Computed values

Compound  Symmetry  Theory  Formation energy [eV per atom]
monoclinic CuGe2P3  No. 9  r2SCAN+rVV10  -0.14